* intermediate of the gas-phase ligand exchange HfCl4 + Al(N(CH3)2)3 → Hf(N(CH3)2)Cl3 + Al(N(CH3)2)2Cl, singlet, with both the old and the new bonds: PBE0-D3(BJ)//ωB97X-D3(BJ) (remark: not checked against measurements) 298 K enthalpy referenced to the isolated reactants -191.7 kJ mol⁻¹
* reactant complex (RC) for HfI₄ + SiH(NH₂)₃ → HfHI₃ + SiI(NH₂)₃ in the gas phase, singlet; second reactant: a molecular model of a hydride on nitride; surface modeled: silicon nitride: r²SCAN-D4//ωB97X-D3(BJ) (remark: not checked against measurements) 298 K enthalpy referenced to the isolated reactants -78.6 kJ mol⁻¹